Compound, Symmetry, Method, Theoretical Eg (direct) [eV]
orthorhombic MgZn2Te3, Imm2, hybrid DFT (HSE06), 2.456
monoclinic HfSnS3Se, Cm, r²SCAN+rVV10, 1.585
LaSeO3F, P-1, GW (G0W0@r²SCAN), 7.221
KHCl2, I4/mcm, hybrid DFT (HSE06), 6.895